First-principles data

[MS2] ZnWO4 in #13, (001)-oriented surface, film thickness 12.3 Å: ionization potential = 7.9 eV
[PW91] Pb5SSe4 in #139, (110)-oriented surface, film thickness 6.1 Å: ionization potential = 4.4 eV
[r2SCAN meta-GGA] In2MoO6 in #136, (001)-oriented surface, film thickness 9.6 Å: ionization potential = 5.1 eV
[GGA-PBE] ScZnInO4 in #160, (11-20)-oriented surface, film thickness 8.6 Å: ionization potential = 5.4 eV